First-principles data

With r²SCAN+rVV10, we obtain for trigonal ScBa6LiTe4S6 (space group P-3) a shear modulus of 16 GPa and a Young's modulus of 41 GPa.